Computed values

Calculations on the (010) surface of Fe9Ge [C2/m] (4.0 Å film) with r²SCAN yield a work function Φ of 4.64 eV.
With optPBE-vdW, we obtain for the (0001) surface of Mg2PtAl [P63/mmc] (12.9 Å film) (remark: doubtful) a work function Φ of 3.21 eV.
Calculations on the (11-20) Co2 La1 surface [P6/mmm] (7.8 Å film) with HSE (remark: doubtful) yield a work function Φ of 2.83 eV.
Calculations on the (010) Co1 Mo3 Ni2 Si3 surface [Imm2] (6.1 Å film) with MS-B86bl yield a work function Φ of 4.58 eV.
With GGA-PBEsol, we obtain for a free-standing 2D crystal of Cl1 Hf3 Se9 Ti1 Zr1 (far pair) a work function Φ of 4.96 eV.
With HISS, we obtain for the (010) Au3 Pd4 surface [Immm] (9.9 Å film) a work function Φ of 5.22 eV.
Calculations on the (010) surface of CoPTe [P21/c] (14.4 Å film) with WC yield a work function Φ of 4.80 eV.
Calculations on the (0001) Nb1 Ni3 surface [R-3m] (12.8 Å film) with r²SCAN yield a work function Φ of 4.92 eV.
With HSE, we obtain for the (100) surface of ZrCd [P4/nmm] (9.2 Å film) a work function Φ of 3.38 eV.
Calculations on the (11-20) Rh1 S2 Te1 surface [R-3m] (5.3 Å film) with GAM yield a work function Φ of 4.92 eV.
With HSE, we obtain for the (100) Al1 Ba1 Mg1 Pt2 surface [I-4m2] (8.6 Å film) a work function Φ of 3.26 eV.
Calculations on the (010) Ag2 Au3 Cu1 In2 surface [Cm] (7.5 Å film) with r²SCAN yield a work function Φ of 4.32 eV.
Calculations on the (110) Al1 Mo2 Ti1 surface [F-43m] (8.8 Å film) with GGA-PBEsol yield a work function Φ of 4.49 eV.
Calculations on the (001) B2 Ir1 Ni3 surface [C2/m] (12.0 Å film) with r²SCAN+rVV10 yield a work function Φ of 4.70 eV.
With SCAN+rVV10, we obtain for the (001) In2 Ir1 Sr1 surface [Cmcm] (16.1 Å film) a work function Φ of 3.86 eV.
With r²SCAN+SOC, we obtain for the (11-20) Al1 W2 surface [P-3m1] (8.9 Å film) a work function Φ of 4.92 eV.
Calculations on the (101) surface of Sc2HfIn3 [P4/mmm] (9.2 Å film) with r²SCAN yield a work function Φ of 3.62 eV.
With r²SCAN, we obtain for a neutral Hf vacancy (site 2 of 4) in a sheet of Hf4S7Se (36-atom cell) (remark: doubtful) a work function Φ of 6.62 eV.
With HSE, we obtain for the (010) surface of Fe2Pt2PdNi [Cm] (5.7 Å film) a work function Φ of 4.68 eV.
Calculations on the (11-20) Ir1 Mg4 Pt1 Si2 surface [P-6m2] (4.2 Å film) with DFT-LDA yield a work function Φ of 3.81 eV.
Calculations on a (001) thin film of In2 Mg5 Sn2 (about 12 Å thick (on the ordered crystal's own axes), with Al for the outermost In) with r²SCAN yield a work function Φ of 3.78 eV.
With GGA-PBEsol, we obtain for the (001) Al6 Cu1 Ni2 Rh3 surface [C2/m] (12.4 Å film) a work function Φ of 4.84 eV.
Calculations on the (100) Hf1 N2 Nb1 surface [Pbcm] (12.2 Å film) with GGA-PBEsol yield a work function Φ of 3.98 eV.
Calculations on the (10-10) Ge2 Rh3 Zr1 surface [P63/mmc] (11.0 Å film) with DFT-LDA yield a work function Φ of 4.90 eV.
Calculations on a (001) thin film of Cu2 Y3 Zn4 (about 8 Å thick (on the ordered crystal's own axes), with Sc for the outermost Y) with r²SCAN yield a work function Φ of 3.77 eV.
With HSE, we obtain for a (110) thin film of Hf1 Se1 Ti2 (about 10 Å thick (on the ordered crystal's own axes), with Mn for the outermost Ti) (remark: doubtful: this k-mesh is coarse for a metal) a work function Φ of 4.01 eV.
With mBEEF, we obtain for the (10-11) surface of Ti2Au2C [R-3m] (10.5 Å film) a work function Φ of 3.87 eV.
Calculations on the (101) Co1 Nb2 surface [I4/mcm] (9.6 Å film) with DFT-LDA yield a work function Φ of 4.34 eV.
Calculations on the (010) Al5 Cu1 Pt1 Sr1 surface [Imm2] (18.2 Å film) with BEEF-vdW yield a work function Φ of 4.07 eV.
With r²SCAN, we obtain for the (100) surface of Ru2NiCuAl4 [I4mm] (4.0 Å film) a work function Φ of 4.81 eV.
Calculations on the (100) Al2 Ni1 surface [C2/m] (12.8 Å film) with r²SCAN yield a work function Φ of 4.49 eV.
With N12, we obtain for the (10-10) surface of Pt3Cu [R-3m] (3.9 Å film) a work function Φ of 5.24 eV.